polar orthorhombic (Pca21) ZrO₂ with 12.5% Ge on the cation sites, the dopants clustered on neighbouring sites, stress-free, Zr28Ge4O64 cell, uniform polarization reversal with the polar and spacer layers swapping roles; HSE06 on r2SCAN+rVV10 geometries; calculated band gap (at the transition state): 5.40 eV
(Mg, Mo) co-doped layered hexagonal AlN with 25% Mg and 8.33% Mo on the cation sites, layers held flat, stress-free, one quasi-random Al32Mg12Mo4N48 cell; HSE06 on r2SCAN+rVV10 geometries (remark: this method missed its lab check; a structure wasn't relaxed in its final electronic state; a structure has almost no gap, so the k-mesh may be too coarse); calculated band gap (counting any defect levels): 0.49 eV
polar orthorhombic (Pca21) ZrO2 with Ce on 6.25% of the cation sites, clamped to the polar phase's (001) plane at -1% biaxial strain, in its own lowest orientation, one quasi-random Zr30Ce2O64 cell; HSE06 on r2SCAN+rVV10 geometries (remark: not checked against measurements); calculated band gap (counting any defect levels): 4.04 eV
monoclinic P21/c Hf₀.₅Zr₀.₅O₂ doped with 3.12% Si on the cation sites, stress-free, one quasi-random Zr16Hf15SiO64 cell; DFT-PBEsol (remark: not checked against measurements); calculated band gap (counting any defect levels): 3.69 eV
CaHfO₃ in its perovskite form, (001) film at +1% biaxial strain, space group P21/m; DD-PBE0 on r2SCAN+rVV10 geometries (remark: not checked against measurements); calculated band gap: 6.68 eV
TiO₂ with a rutile-type crystal structure, (101) film clamped to the lattice of RhO2, space group P21/c; DFT-PBEsol (remark: not checked against measurements); calculated band gap: 1.87 eV
hexagonal wurtzite Al₀.₈₃Sc₀.₁₇N with compensating cation and N vacancies at sublattice site fractions of 4.17% and 4.17% respectively, stress-free, one quasi-random Al38Sc8N46 cell; hybrid DFT (HSE06) (remark: this method missed its lab check); calculated band gap (counting any defect levels): 2.00 eV
Al:HfO₂ in the non-polar Pbcn phase, with Al on 12.5% of cation sites and compensating V_O on 3.12% of O sites, stress-free, one quasi-random Hf28Al4O62 cell; HSE06 on r2SCAN+rVV10 geometries (remark: not checked against measurements); calculated band gap (counting any defect levels): 5.59 eV
Hf₀.₅Zr₀.₅O₂ (polar orthorhombic, No. 29) doped with Al and Ta on 6.25% and 6.25% of the cation sites respectively, stress-free, one quasi-random Hf14Zr14Al2Ta2O64 cell; hybrid DFT (HSE06) (remark: not checked against measurements); calculated band gap (counting any defect levels): 5.42 eV
HfO₂:Ca (Pca2₁, 3.12% cation-site substitution, 1.56% of O sites vacant for charge balance), (001) film at 0% biaxial strain, one quasi-random Hf31CaO63 cell; HSE06 on r2SCAN+rVV10 geometries (remark: not checked against measurements); calculated band gap (counting any defect levels): 5.21 eV
HfO₂:In (Pca2₁, 6.25% cation-site substitution, 1.56% of O sites vacant for charge balance), (001) film at -2% biaxial strain, one quasi-random Hf30In2O63 cell; HSE06 on r2SCAN+rVV10 geometries (remark: not checked against measurements); calculated band gap (counting any defect levels): 5.05 eV
layered hexagonal GaN doped with 16.7 cat% Sc, held flat, clamped to the wurtzite phase's (0001) plane at 0% biaxial strain, one quasi-random Ga40Sc8N48 cell; DFT (r2SCAN) (remark: the same calculation in HSE06 missed its lab check); calculated band gap (counting any defect levels): 2.39 eV
5-layer stack of WS2 in AbA BcB AbA BaB CbC stacking, sites lettered from the bottom, anions in capitals; rev-vdW-DF2 (remark: not checked against measurements); calculated band gap: 1.06 eV
(111)-oriented SrTiO₃/SrZrO₃ perovskite superlattice, 3 and 1 cation planes in turn, stress-free, space group P-1; HSE06 on r2SCAN+rVV10 geometries (remark: not checked against measurements); calculated band gap: 3.80 eV
NaTaO₃ in its perovskite form, (001) film at +3% biaxial strain, space group Cc; HSE06 on r2SCAN+rVV10 geometries (remark: not checked against measurements); calculated band gap: 4.23 eV
ZrO₂:Gd (Pca2₁, 6.25% cation-site substitution, 1.56% of O sites vacant for charge balance), clamped to the polar phase's (111) plane at +1% biaxial strain, in its own lowest orientation, one quasi-random Zr30Gd2O63 cell; DFT-PBEsol (remark: not checked against measurements; 4f levels left out); calculated band gap (counting any defect levels): 3.51 eV
a parallel bilayer of SnSe2 on GaSe in AbbA BcA stacking, sites lettered from the bottom, anions in capitals, strained to a common lattice; HSE06 on r2SCAN+rVV10 geometries (remark: not checked against measurements); calculated band gap: 1.19 eV
vertical stack of monolayer MoS₂ (top) and polar monolayer CuGaP₂Se₆ (bottom), 2×2 on 1×1 cells, the polar layer strained to fit, the polar layer's dipole away from MoS2, which lies on its side without the Cu; HSE06 on r2SCAN+rVV10 geometries (remark: not checked against measurements); calculated band gap: 1.83 eV
polar orthorhombic (Pca21) HfO2 with Y on 6.25% of the cation sites, compensating vacancies on 1.56% of the O sites and uncompensated vacancies on 1.56% of the O sites, stress-free, one quasi-random Hf30Y2O62 cell, uniform polarization reversal with the polar and spacer layers swapping roles; HSE06 on r2SCAN+rVV10 geometries; calculated band gap (at the transition state): 2.16 eV
monoclinic (P21/c) ZrO₂ with Al on 6.25% and Si on 3.12% of cation sites and compensating vacancies on 1.56% of O sites, stress-free, one quasi-random Zr29Al2SiO63 cell; DFT (r2SCAN) (remark: not checked against measurements); calculated band gap (counting any defect levels): 4.30 eV
silicon-doped HfO₂ in the polar Pca2_1 phase, Si on 6.25% of cation sites, clamped to the polar phase's (111) plane at +1% biaxial strain, in its own lowest orientation, one quasi-random Hf30Si2O64 cell; HSE06 on r2SCAN+rVV10 geometries (remark: not checked against measurements); calculated band gap (counting any defect levels): 6.08 eV
Sn-doped tetragonal Hf₀.₅Zr₀.₅O₂ (P42/nmc) with 6.25% of the cation sites substituted, stress-free, one quasi-random Hf15Zr15Sn2O64 cell; hybrid DFT (HSE06) (remark: not checked against measurements; the tetragonal cell is distorted, and is tetragonal only on average); calculated band gap (counting any defect levels): 5.64 eV
charge-compensated La/Ge co-doped polar orthorhombic ZrO₂ (Pca2_1) with La on 12.5% and Ge on 6.25% of cation sites and vacancies on 3.12% of O sites, stress-free, one quasi-random Zr26La4Ge2O62 cell, lowest unconstrained path found for polarization reversal in 32 formula units; HSE06 on r2SCAN+rVV10 geometries (remark: the polar phase is strongly distorted; a more distorted form of the stress-free polar phase is lower); calculated band gap (at the transition state): 4.91 eV
charge-compensated La/Ce co-doped polar orthorhombic HfO₂ (Pca2_1) with La on 12.5% and Ce on 6.25% of cation sites and vacancies on 3.12% of O sites, stress-free, one quasi-random Hf26La4Ce2O62 cell, lowest unconstrained path found for polarization reversal in 32 formula units; HSE06 on r2SCAN+rVV10 geometries (remark: the polar phase is strongly distorted); calculated band gap (at the transition state): 3.52 eV